DFT results

Task: estimate the PET-OMat-S (machine-learned potential) result for tetragonal NiCoGe4 (P4/mmm).
Answer: incompressibility 125 GPa

Task: estimate the MACE-MPA-0+D3(BJ) (machine-learned potential) result for triclinic ZrHfCl8 (P-1) (superlattice with 2/2 periodicity).
Answer: incompressibility 14 GPa

Q: What does PET-OMat-S (machine-learned potential) give for rhombohedral Ni3SeS (R3) (superlattice with 1/1 periodicity)?
A: The incompressibility is 117 GPa.

Q: What does SevenNet-0 (machine-learned potential) give for trigonal Al2In2ScYN6 (P3m1) (superlattice with 1/1 periodicity)?
A: The incompressibility is 182 GPa.

Q: What does PET-MAD-S 1.6 (machine-learned potential) give for zinc-blende AlAs (F-43m)?
A: The incompressibility is 68 GPa.
In experiments on it, the bulk modulus is 77 GPa (zincblende).

Q: What does PET-OMat-S (machine-learned potential) give for In4AlGaSb6 (P3m1) (1 + 1 superlattice)?
A: The incompressibility is 38 GPa.

Q: What does RPBE give for tetragonal KRbCl2 (P4/mmm) (superlattice with 2/2 periodicity)?
A: The incompressibility is 15 GPa.
Measurements on K0.5Rb0.5Cl (alloy, rock salt, Fm-3m) find a bulk modulus of 16.9 GPa (300 K, adiabatic, from single-crystal constants, resonance).

Q: What does MACE-MPA-0 (machine-learned potential) give for hexagonal AlScCu2O4 (P-6m2) (superlattice with 2/2 periodicity)?
A: The incompressibility is 137 GPa.

Q: What does PET-OMat-S (machine-learned potential) give for orthorhombic W2VNbGe4Si4 (Pmmm) (superlattice with 1/1 periodicity)?
A: The incompressibility is 169 GPa.

Q: What does PET-OMat-S (machine-learned potential) give for orthorhombic NiCoFe2B4 (Pmc21) (superlattice with 2/2 periodicity)?
A: The incompressibility is 270 GPa.

Task: estimate the PET-OMAD-S (machine-learned potential) result for trigonal NbTaSi2C4 (P3m1) (superlattice with 1/1 periodicity).
Answer: incompressibility 198 GPa

Task: estimate the DFT-PBE result for Ba2Ag2BiAs (P-6m2) (1 + 1 superlattice).
Answer: incompressibility 38 GPa